[optPBE-vdW] monoclinic TiV3Pd8 intermetallic (C2/m, monoclinic) (remark: doubtful: it includes the strain energy of another functional's geometry): E_mix (ref. VPd2 and TiPd2, both Immm) = 2.083 meV per atom